First-principles data

| crystal | case | theory | remark | ΔE_B(Si 2p) referenced to the average line position inside the silicon [eV] |
|---|---|---|---|---|
| atomistic model 2 of SiO₂ on the (111) surface of silicon | mean line of the regular Si atoms inside the amorphous SiO2 in a stack | PBEsol ΔSCF on HSE06 geometries | one small model of the interface; the frozen core made Si's shifts 12% too large in test molecules; includes this model's interface dipole | 3.75 |